Simulation summary

Compound	Symmetry	Case	Theory	Remark	Result
RbLiGa2S4	I-4	-	DFT-PBEsol	-	calculated direct gap E_g,dir 2.390 eV
cobalt aluminum silicide Co2AlSi2	P-3m1, No. 164	(10-10) plane strained biaxially by -0.75%	HSE12s	without LO-TO splitting	maximum zone-center phonon frequency (no LO-TO splitting) 459 cm^-1